DFT results

Within TASK, tetragonal Nb$_2$Te in P4/nmm, tetragonal is found to have a mean density of states in a window of roughly ±0.4 eV centred on E$_F$ of 0.565 states/eV per atom.

The neutral lithium interstitial in monoclinic Co$_2$TiSe$_3$ in P2$_1$/m, monoclinic (24-atom host supercell) was studied in rVV10, where its mean density of states in a window of roughly ±0.4 eV centred on E$_F$ equals 0.830 states/eV per atom, its spin polarization near E$_F$ equals -17.12 %, its total magnetic moment per cell equals 8.834 μ_B and its highest spin moment of any atom equals 1.303 μ_B.

Within DFT-PBEsol, tetragonal ZnPd$_4$Ti$_4$ in I4/mmm, tetragonal is found to have a mean density of states in a window of roughly ±0.4 eV centred on E$_F$ of 0.932 states/eV per atom.

Within HSEsol+SOC, rhombohedral Zr$_2$Be$_{17}$ in R$\bar{3}$m, rhombohedral is found to have a mean density of states in a window of roughly ±0.4 eV centred on E$_F$ of 0.137 states/eV per atom.